- SnNiLuLi (F-43m, No. 216), (001) in-plane biaxial strain of +2%: DFT-r2SCAN strain energy per atom 7.253 meV atom⁻¹, average in-plane normal stress (+ tensile, − compressive) 3.399 GPa